DFT-HSE06 predicts that Sb replacing Zr (Sb(Zr)) in baddeleyite (ZrO2) (charge +1) has a spring constant along the line from antimony to the 6th closest oxygen atom of 2.6 eV/Å² and a spring constant along the line from antimony to the 7th closest oxygen atom of -3.4 eV/Å².